Simulation summary

Calculations on a nearest-neighbor Li_i–v_Si pair in Si (charge +1, spin 1, about Cs symmetry, nucleus: Li with 3 Si at 2.45 to 2.54 Å, part of the defect, 2.45 Å from the atom with the most spin) with HSE06 hybrid DFT yield a smallest-magnitude principal component of the ⁷Li HFC tensor of 21.3 MHz, an intermediate-magnitude principal component of the ⁷Li HFC tensor of 29.0 MHz and an A(⁷Li) principal value (largest in magnitude) of 30.4 MHz.
With HSE06 hybrid DFT, we obtain for interstitial Li in α-quartz SiO2 (P3221) (charge 0, spin 1/2, about C1 symmetry, nucleus: Li with 4 O at 1.82 to 2.03 Å and 1 Si at 2.58 Å, part of the defect, 2.68 Å from the atom with the most spin) (remark: this charge is never the stable one; its structure isn't quite that of the measured centre) a smallest-magnitude principal component of the ⁷Li HFC tensor of 1.52 MHz, an intermediate-magnitude principal component of the ⁷Li HFC tensor of 2.22 MHz and an A(⁷Li) principal value (largest in magnitude) of 4.42 MHz.